Computed values

At the PBEsol on HSE06 geometries level, Al on Ge's site next to F on O's site in alpha-quartz GeO2 (P3121) (charge -1, spin 1/2, about C1 symmetry, nucleus: Ge with 3 O at 1.79 Å, with the most spin) (remark: this charge is never the stable one) shows a ⁷³Ge NQCC (eQV_zz/h) of 13.8 MHz and a spin-up minus spin-down electron count in the atom's Voronoi cell of 0.396 electrons.